DFT results

formula & symmetry & functional & remark & result \\
\hline
Sn2PbSiO8 & C2/m, #12 & r2SCAN+rVV10 & - & harmonic mean of the directional hole effective masses 1.601 m0 \\
Na2H2S & C2/c, #15 & GGA-PBEsol & doubtful & harmonic mean of the directional hole effective masses 2.798 m0 \\
Zn2In2O5 & R3m, #160 & LDA & - & harmonic mean of the directional hole effective masses 1.614 m0 \\
PbMgSeTe & R3m & GGA-PBEsol & - & harmonic mean of the directional hole effective masses 0.274 m0; G_VRH 26.29 GPa; Hill Young's modulus E_H 67.53 GPa; elastic stiffness constant C11 83.88 GPa; elastic stiffness constant C12 32.81 GPa \\
Li2PbSnCl6 & R3, #146 & GGA-PBEsol & - & harmonic mean of the directional hole effective masses 3.436 m0; G_VRH 8.47 GPa; Hill Young's modulus E_H 22.25 GPa; elastic stiffness constant C11 35.72 GPa; elastic stiffness constant C12 21.59 GPa \\
NaTlO2 & R3m, #160 & SOGGA & - & harmonic mean of the directional hole effective masses 1.178 m0 \\
Mg2Cd4Se5Te & P3m1, #156 & r²SCAN & - & harmonic mean of the directional hole effective masses 0.376 m0 \\
CsKAuP & P2_1/m, #11 & r²SCAN & doubtful & harmonic mean of the directional hole effective masses 2.259 m0 \\